{"compound": "*CH₃N(CH)CH₃ → *CH₃N(C)CH₃ + *H over Cu(111)", "method": "rev-vdW-DF2", "remark": "this method missed its lab check", "energy barrier for the surface reaction from the adsorbed initial state [eV]": 0.65}
{"compound": "gas-phase reaction Nb((CH3)3CN)(N(CH3)2)3 → NbH((CH3)3CN)(N(CH3)2)2 + CH3NCH2", "method": "PBE0-D3(BJ)", "modulus of the imaginary harmonic frequency of the transition structure [cm-1]": 130, "carbon-hydrogen distance in the activated complex (bond being broken) [Å]": 2.136, "niobium-nitrogen distance in the activated complex (bond being broken) [Å]": 2.462, "length of the forming Nb-H bond in the transition state [Å]": 1.87}
{"compound": "sapphire (alumina)", "system": "H–Zr defect pair (Hᵢ–Zr_Al), charge -2, C3 symmetry, local vibrational mode: the 2nd highest of 2, a bend or wag of H across its bonds to Al and Zr, 2-fold degenerate", "method": "r2SCAN", "fraction of the mode's kinetic energy localized on the defect's H atom": 0.91}
{"compound": "Si₂Cl₆(a) → 2 SiCl₃(a) over the Co/Si-terminated CoSi(100) facet", "method": "harmonic transition-state theory on r2SCAN+rVV10//rev-vdW-DF2", "remark": "the same calculation in rev-vdW-DF2 missed its lab check on barriers; the slab's lower magnetic state isn't used", "decadic logarithm of the forward rate coefficient in s⁻¹ at 200 °C": 9.7, "decadic logarithm of the forward rate coefficient in s⁻¹ at 300 °C": 10.3, "decadic logarithm of the forward rate coefficient in s⁻¹ at 400 °C": 10.7, "log₁₀(k_−1/s⁻¹), reverse step, per site with θ = 1 for each reacting adsorbate, T = 300 °C": -1.0, "log10 of the reaction probability per incident gas molecule at 300 °C": 0.0}
{"compound": "an N vacancy near the interface of Al2O3 on GaN(0001)", "system": "1.5 Å into the GaN from interface 1, the Ga face, (0001), of GaN against Al2O3, at a site bonded to 4 Ga", "method": "HSE06", "remark": "one site in one model; the defect moves or rebonds away from this site", "total spin moment in charge state +2 [μ_B]": 1, "shortest Ga–Ga internuclear distance across the vacancy with defect charge q = +2 [Å]": 3.25, "maximum on-site spin moment from Hirshfeld partitioning, on Ga, charge state +2 [μ_B]": 0.45}
{"compound": "the gas-phase reaction Zr(CF3)(NMe2)3 → Zr(NMe2)3 + CF3", "method": "a collision-limit estimate on CCSD(T)//PBE0-D3(BJ)", "remark": "not checked against measurements", "log10(k∞,max/s⁻¹) at 200 °C": -18.2, "log10(k∞,max/s⁻¹) at 300 °C": -11.7, "log10(k∞,max/s⁻¹) at 400 °C": -7.1}
{"compound": "isolated neutral Cl–V diatomic system", "system": "lowest unrestricted SCF solution located", "method": "scalar-relativistic r2SCAN", "remark": "spin-contaminated, so the true ground state's may differ", "N↑ − N↓ at 1.2 Å separation": 0.00, "N↑ − N↓ at 1.3 Å separation": 0.00, "N↑ − N↓ at 1.4 Å separation": 0.00}
{"compound": "bare monoclinic HfO2(001)", "system": "surface O atom (bonded to 2 Hf, and to Al of the adsorbate; 0.1 Å above the adsorbate-free surface's top heavy atom; O-Hf 2.02 to 2.22 Å, O-adsorbate Al 1.81 Å) beside reacted AlMe3 (split into C2H6Al (on Hf and O) and CH3 (on Hf)), coverage 0.95 per nm²", "method": "r2SCAN on r2SCAN+rVV10 geometries", "remark": "the surface is metastable, as it has a lower form; other products may be lower", "net Bader charge of the oxygen atom in the ground state [e]": -1.44, "O Bader charge (core-hole state, incl. hole charge) [e]": -0.85}
{"compound": "SiMe3(OEt) adsorbed on Si0.5Ge0.5(100)-(2×1), with one H on each dimer atom", "system": "coverage 0.82 per nm², intact", "method": "ωB97M-V//r2SCAN+rVV10", "remark": "not checked against measurements; one random arrangement of the alloy", "adsorption energy, defined as E(adsorbate/surface) − E(surface) − E(free adsorbate) [eV]": -0.53}
{"compound": "a free-standing (101) film of 5 cation layers cut from tetragonal (P42/nmc) Hf0.5Zr0.5O2", "system": "indexed on a 3.6 × 3.6 × 5.2 Å cell, Hf and Zr in alternate planes, with 6 H2O taken up on each face per 45 Å² cell", "method": "r2SCAN+rVV10", "remark": "not checked against measurements; some molecules are loosely bound and turn easily; sensitive to the arrangement of H; the k-mesh can miss a band edge", "EEA from the bulk CB edge on the high-vacuum-level side of the film [eV]": 0.94, "electron affinity χ of the lower-E_vac face, referenced to the bulk conduction band minimum [eV]": 0.88}
{"compound": "argutite (germanium dioxide)", "system": "substitutional Ta impurity at the Ge site", "method": "r2SCAN with HSE06 band edges", "remark": "a further charge may be stable; this method missed its lab check", "maximum stable charge state [e]": 1, "lowest stable defect charge state [e]": 0.00}
{"compound": "gas-phase DEA process e⁻ + Sn(NH₂) → Sn + NH₂⁻", "method": "PBE0-D3(BJ)//ωB97X-D3(BJ)", "remark": "not checked against measurements; an atom's spin-orbit lowering may be too small", "minimum energy thermochemically required for the reaction at 0 K [eV]": 2.43}
{"compound": "L12 Cu₃Pt", "method": "PBEsol", "remark": "not checked against measurements", "product of bulk resistivity and electron mean free path, ρ₀λ, for constant mean free path [×10⁻¹⁶ Ω m²]": 8.64}
{"compound": "elementary step CH₂N* + * → CH₂* + N* on NbSi₂(101̄2) with Si termination", "method": "r2SCAN+rVV10//rev-vdW-DF2", "remark": "not checked against measurements; the surface itself rearranges", "ΔrE for separately adsorbed species [eV]": -0.59}
{"compound": "gas-phase reaction As(vinyl)3 → As(vinyl)2 + vinyl", "method": "ωB97M-V//PBE0-D3(BJ)", "remark": "not checked against measurements", "enthalpy of bond dissociation at 298 K [kJ/mol]": 280.2, "reaction free energy at 298 K and 1 bar [kJ/mol]": 230, "reaction free energy at 500 K and 1 bar [kJ/mol]": 194, "reaction free energy at 700 K and 1 bar [kJ/mol]": 158}
{"compound": "aqueous cleavage of the Si-O bond of Si(CH3)3-OSiH3 (a cluster model of a low-k organosilicate) by acetic acid", "system": "3 additional explicit water molecules, 1 M etchant, associative mechanism", "method": "PBE0-D3(BJ)/SMD//B3LYP-D4", "remark": "this method missed its lab check", "ΔG‡(25 °C, largest rise from reactants or any earlier minimum) [kJ/mol]": 118.9, "log10 of the Eyring rate constant per bond (s⁻¹) at 25 °C and 1 M etchant": -8.0}
{"compound": "amorphous In-Ga oxide (In:Ga = 1:1)", "system": "O atom (bonded to 1 In and 2 Ga; 3.58 Å from the defect) at interstitial H (charge +1; as a hydroxyl; nearest metals In at 2.7 Å, In at 2.7 Å, Ga at 2.8 Å, In at 2.8 Å and In at 2.9 Å)", "method": "HSE06 on r2SCAN geometries", "remark": "such values missed their lab check; a learned potential made the glass; includes a lasting rearrangement of the glass", "¹⁷O NMR quadrupolar coupling parameter C_Q [MHz]": 5.62}
{"compound": "HNMe2 adsorbed on hydroxylated anatase TiO2(001), with 4.7 terminal OH per nm²", "system": "coverage 0.78 per nm², intact", "method": "rev-vdW-DF2//r2SCAN+rVV10", "remark": "not checked against measurements; the real surface's reconstruction is left out; at best metastable, as a reacted form is lower in r2SCAN+rVV10", "adsorption energy, defined as E(adsorbate/surface) − E(surface) − E(free adsorbate) [eV]": -1.01}
{"compound": "gaseous SnClBr", "system": "name: bromochlorotin", "method": "r2SCAN-D4//ωB97X-D3(BJ)", "remark": "not checked against measurements", "vertical IE [eV]": 9.74, "IP_ad [eV]": 9.58, "vertical electron affinity (VEA) [eV]": 1.47, "adiabatic electron affinity [eV]": 1.71, "vertical detachment energy of the anion [eV]": 1.81}
{"compound": "bare Ru(0001)", "system": "surface Ru atom (bonded to 9 Ru, and to N and Si of the adsorbate; level with the adsorbate-free surface's top heavy atom) beside reacted trisilylamine (split into H6NSi3 (on Ru) and 3 × H (on Ru)), coverage 0.99 per nm²", "method": "r2SCAN+rVV10", "remark": "other products may be lower", "lower end of the Ru–Ru bond-length range [Å]": 2.57, "longest Ru–Ru bond [Å]": 2.75, "distance from surface Ru to the bonded N atom of the adsorbate [Å]": 2.20, "distance from surface Ru to the bonded Si atom of the adsorbate [Å]": 2.65}
{"compound": "fluorine substituting for oxygen in amorphous indium zinc oxide with In:Zn = 1:3", "system": "EF at CBM, vs. ½F₂ and ½O₂, original O-site coordination: 1 Zn (2.02 Å) + 3 In (2.11, 2.11, 2.45 Å)", "method": "HSE06", "remark": "a learned potential made the glass; not checked against measurements; one site in one model", "E^f (q = +1) [eV]": -1.33}
{"compound": "C", "space_group": "Fd-3m", "system": "Ti on C's site, in its lowest form at each charge", "method": "HSE06", "lowest eigenvalue of the elastic dipole tensor in charge state -1, with the Fermi level at the VBM (positive for lattice expansion) [eV]": 33.8, "intermediate principal double-force moment of the defect (elastic dipole, positive = expansive), charge -1, Fermi level at the top of the valence band [eV]": 33.8, "largest principal elastic dipole component, q = -1, Fermi level referenced to and set at the VBM (positive sign for lattice dilation) [eV]": 41.6}
{"compound": "isolated neutral Al–Hg diatomic system", "system": "ΔE = E_pair − ΣE_atom, lowest electronic state identified", "method": "scalar-relativistic ωB97M-V", "remark": "not checked against measurements", "pair potential V(r) at r = 2 Å [eV]": 1.836, "pair potential V(r) at r = 2.2 Å [eV]": 0.550, "pair potential V(r) at r = 2.4 Å [eV]": 0.004, "pair potential V(r) at r = 2.6 Å [eV]": -0.197}
{"compound": "hexagonal RuZrAs", "system": "after r2SCAN structural relaxation", "method": "HSE06 + Boltzmann transport with a constant relaxation time", "remark": "the same calculation in r2SCAN missed its lab check on Hall coefficients for a constant mean free path; so anisotropic that a polycrystal's value can lie far from the mean", "ordinary low-field Hall coefficient RH for B ∥ a at 295 K (negative for electrons) [×10⁻¹⁰ m³/C]": 1.40, "low-field ordinary Hall coeff. (295 K, B ∥ c, n-type negative) [×10⁻¹⁰ m³/C]": 17.2, "orientation-averaged normal Hall coefficient at 295 K (low field, negative for n-type conduction) [×10⁻¹⁰ m³/C]": 6.67}
{"compound": "gas-phase EI fragmentation pathway YCl₃(NH₃) + e⁻ → [YCl₃]⁺ + NH₃ + 2e⁻", "method": "ωB97M-V//ωB97X-D3(BJ)", "remark": "not checked against measurements", "minimum energy thermochemically required for the reaction at 0 K [eV]": 12.07}
{"compound": "amorphous SiO₂ surface with 1.4 free OH/nm²", "system": "etch step (*O)3Si(OH) + HF(g) → (*O)2SiF(OH) + *OH (HF breaking the Si-O back bond, with a neighbouring group of the surface as the proton's relay), initial coordination shell of the reacting Si: 4 O at 1.62, 1.64, 1.64 and 1.66 Å, scissile bond 1.64 Å, supercell area 1.45 nm²", "method": "r2SCAN+rVV10", "remark": "one patch of a glass that a learned potential made; one site of one small amorphous model; other bonds change too; the product has a lower form; the surface is metastable, as it has a lower form", "μ⊥(products adsorbed) − μ⊥(initial surface) per cell, positive toward the vacuum [e Å]": 0.00}
{"compound": "gaseous NbS", "system": "name: niobium monosulfide", "method": "ωB97M-V//ωB97X-D3(BJ)", "remark": "a ground state's spin is unsure; spin-contaminated", "anion relaxation energy (E_relaxed − E_neutral geometry) [eV]": -0.03}
{"compound": "sinoite (disilicon dinitride oxide)", "system": "Ge at an interstitial site, in the most stable geometry along its diffusion pathway", "method": "HSE06", "remark": "not checked against measurements", "defect relaxation volume in charge state +2 at EF = E_VBM [Å3]": 0.1, "ΔV_rel (q = +2, EF = EC) [Å3]": 18.6}
{"compound": "OH-terminated a-WO₃ (4.1 OH/nm²) as a model for tungsten native oxide", "system": "reaction RuCpEt(CO)2 → Ru(C5H5)Et(CO)* + CO (RuCpEt(CO)2 = dicarbonyl(cyclopentadienyl)(ethyl)ruthenium), surface cell area 1.46 nm², p = 10 Pa", "method": "transition-state theory on HSE06-D3(BJ)//r2SCAN+rVV10", "remark": "r2SCAN+rVV10 missed its lab check on sticking probabilities; its electronic state is in doubt; may be too low, as electrons probably enter the slab's coarsely sampled conduction band; one patch of a glass that a learned potential made; with estimated vibrations", "base-10 logarithm of the unimolecular rate constant from the adsorbed state in s⁻¹ at 250 °C": -8.6}
{"compound": "amorphous InGaZnO₄", "system": "Zn atom (bonded to 5 O; 2.68 Å from the defect) at interstitial H (charge -1; as H on metal; nearest metals In at 2.1 Å, In at 2.1 Å, Zn at 2.7 Å, Ga at 2.7 Å and In at 2.7 Å)", "method": "r2SCAN", "remark": "not checked against measurements; a learned potential made the glass; usually not the lowest form at this charge; without the cell's charged background, about 0.2 eV higher per unit of positive charge; with the core hole its sign may differ", "Zn 1s binding energy shift in the initial-state approximation, relative to the Zn mean in the pristine film [eV]": -0.19, "Zn 1s binding energy shift in the initial-state approximation, relative to the same atom without the defect [eV]": -0.03}
{"compound": "monoclinic arsenic triselenide", "space_group": "P2₁/c, no. 14", "system": "substitutional Sn impurity at the Se site, occupying 4e with 2 As neighbours at an average 2.41 Å", "method": "HSE06", "distance between Sn and its nearest neighbor As in the -2 charge state [Å]": 2.76, "off-centre displacement of the Sn atom at charge -2 [Å]": 0.55}
{"compound": "bixbyite indium oxide", "space_group": "Ia3̄, no. 206", "system": "N–C defect pair (N_O–C_O), charge +3, atom: In with 3 O at 2.16 to 2.34 Å and 1 N at 2.24 Å, 1.6 Å from the defect", "method": "r2SCAN ΔSCF", "remark": "such values missed their lab check, which had only other elements", "In 3d core-level shift relative to the same site in the perfect crystal [eV]": 0.78, "In 3d core-level binding energy shift relative to the average over In sites in the perfect crystal [eV]": 0.80, "initial-state term of ΔEB(In 3d) (defective minus perfect crystal, same site) [eV]": 1.47, "final-state term of the In 3d CLS (referenced to the equivalent site in the defect-free bulk) [eV]": -0.69}